Calculated properties

formula; symmetry; case; method; remark; result
C; Fd-3m; As on C's site next to interstitial C, charge 0, spin 1/2, about Cs symmetry, nucleus: C with 4 C at 1.45 to 1.59 Å, 2.27 Å from the atom with the most spin, mean of 2 alike; PBEsol on HSE06 geometries; its atoms moved far from the named sites; "isotropic ¹³C hyperfine coupling constant 27.9 MHz; axial component b of the carbon-13 hyperfine tensor (A∥ = a + 2b) 3.34 MHz; spin-up minus spin-down electron count in the atom's Voronoi cell 0.028 electrons"
4H-SiC; -; complex formed by a substitutional magnesium impurity at the silicon site and a substitutional boron impurity at the silicon site (Mg_{Si}–B_{Si}), 4H polytype, charge 0, spin 3/2, on the quasi-cubic site of Si and the quasi-cubic site of Si, about C1 symmetry, nucleus: C with 3 Si at 1.85 to 1.87 Å and 1 Mg at 2.12 Å, 3.52 Å from the atom with the most spin, mean of 2 alike; r2SCAN on HSE06 geometries; "the ground state is unsure; in a test radical the isotropic part was over 25% off the all-electron value"; "isotropic ¹³C hyperfine coupling constant 20.1 MHz; axial component b of the carbon-13 hyperfine tensor (A∥ = a + 2b) 12.7 MHz"